First-principles data

Q: What does r2SCAN give for Cl in place of O in the a-HfO₂ stack between TiN(001) electrodes (in a-HfO₂, 8.5 Å from the outermost atomic plane of the electrode at interface 1, coordinated by 3 Hf, 8.6×10¹³ cm⁻²) (remark: one site in one model; includes a wider rearrangement of the stack; not checked against measurements)?
A: The E_f at the electrode's E_F (Cl₂ and O₂ molecule references) is 4.77 eV.